{"formula": "SnCa2S4", "sg": "Pbam", "xc": "DD-r2SCANH with spin-orbit coupling", "DD-r²SCANH direct–fundamental gap difference E_g,dir − E_g [eV]": 0.09}
{"formula": "VAg2LiO4", "sg": "Pmn2_1", "xc": "DD-r2SCANH with spin-orbit coupling", "DD-r²SCANH direct–fundamental gap difference E_g,dir − E_g [eV]": 0.07}